Calculated properties

1. diffusion of the interstitial H along the coincidence interface of IrAl(110) with O-terminated α-quartz SiO2(0001), 10:6 heterointerface supercell, azimuthal angle 0°, misfit strain of 1.4% and -0.6% accommodated in SiO$_2$: RPBE (remark: the same calculation in r2SCAN missed its lab check; an idealized interface) ΔE$_{seg}$ (reference: same defect in bulk IrAl, negative = segregation favored) -2.37 eV
2. diffusion of the substitutional Ge–V_Al complex along the [1$\bar{1}$0]-axis Σ3 (111) symmetric tilt grain boundary of IrAl (CsCl type): PBEsol (remark: not checked against measurements) ΔE$_{seg}$ (reference: same defect in bulk IrAl, negative = segregation favored) 0.50 eV